Simulation summary

crystal; case; theory; remark; result
Ru Σ7 (0001) twist GB (hcp) with Ta; substituting for Ru 1.1 Å from the boundary plane, one solute atom per 1.33 nm²; r2SCAN; this method missed its lab check; ΔE_seg (bulk Ru substitutional reference, negative = exothermic segregation) -0.32 eV
Co at the coincidence interface of Ru(0001) with N-terminated wurtzite AlN(000-1); one solute atom per 0.76 nm², matched at 4:3 surface cells, rotated by 30°, AlN strained by 0.5% and 0.5%; RPBE; "not checked against measurements; an idealized interface, with no sites tried inside the AlN"; ΔE_seg for the most stable segregation site, bulk Ru substitutional reference (negative = attractive) -0.29 eV
Co at the coincidence interface of Ru(0001) with β-Si3N4(0001); substituting for Ru 1.1 Å from the interface plane, one solute atom per 1.58 nm², matched at 25:3 surface cells, rotated by 30°, Si3N4 strained by 2.6% and 2.6%; r2SCAN; "not checked against measurements; an idealized interface, with no sites tried inside the Si3N4"; ΔE_seg (bulk Ru substitutional reference, negative = exothermic segregation) -0.44 eV
Si at the coincidence interface of Ru(0001) with Si-terminated 3C-SiC(111); one solute atom per 0.76 nm², matched at 4:3 surface cells, rotated by 30°, SiC strained by 1.4% and 1.4%; RPBE; "not checked against measurements; an idealized interface, with no sites tried inside the SiC"; ΔE_seg for the most stable segregation site, bulk Ru substitutional reference (negative = attractive) -0.50 eV
W at the coincidence interface of Ru(0001) with O-terminated α-quartz SiO2(0001); one solute atom per 0.82 nm², matched at 13:4 surface cells, rotated by 13.9°, SiO2 strained by -0.9% and -0.9%; RPBE; "not checked against measurements; an idealized interface, with no sites tried inside the SiO2"; ΔE_seg for the most stable segregation site, bulk Ru substitutional reference (negative = attractive) -1.16 eV
cobalt at the coincidence-lattice interface between Ru(0001) and the N-terminated (0001) face of WC-type TaN; substituting on the most compressed Ru site, one solute atom per 1.01 nm², matched at 16:13 surface cells, rotated by 13.9°, TaN strained by 2.2% and 2.2%; r2SCAN; "not checked against measurements; an idealized interface, with no sites tried inside the TaN"; ΔE_seg (bulk Ru substitutional reference, negative = exothermic segregation) -0.55 eV
Ta at the Ru(0001)/TiN(111) coincidence interface with N-terminated TiN; one solute atom per 1.01 nm², matched at 16:13 surface cells, rotated by 13.9°, TiN strained by 0.3% and 0.3%; RPBE; "not checked against measurements; an idealized interface, with no sites tried inside the TiN"; ΔE_seg for the most stable segregation site, bulk Ru substitutional reference (negative = attractive) -1.71 eV
W at the coincidence interface of Ru(0001) with two sheets of graphene; one solute atom per 0.82 nm², matched at 13:16 surface cells, rotated by 13.9°, graphene strained by -1% and -1%; r2SCAN+rVV10; "not checked against measurements; an idealized interface, with no sites tried inside the graphene"; ΔE_seg for the most stable segregation site, bulk Ru substitutional reference (negative = attractive) -0.40 eV